C5H5CuIN3O (C2/c) was studied in r2SCAN+rVV10 shifted to the HSE06 gap, where its real part of the refractive index for E ∥ b at 589 nm equals 1.87, its refractive index along the c axis at 589 nm equals 2.11 and its refractive index at 589 nm normal to the bc plane equals 2.34.
Au5Zn3In (P63/mcm) was studied in DFT-r2SCAN, where its CIELAB lightness equals 90, its color coordinate a* equals 0.00, its color parameter b* equals 4 and its CIELAB chroma C* equals 4.
Within r2SCAN+U, monoclinic CrScK₂O₄ (P2/m) is found to have a volume of 13 Å³/atom.
triclinic NSe₂ (P1) was studied in DFT-HSE06, where its calculated minimum direct energy gap equals 1.76 eV and its bandgap calculated with spin–orbit coupling (SOC) equals 1.69 eV.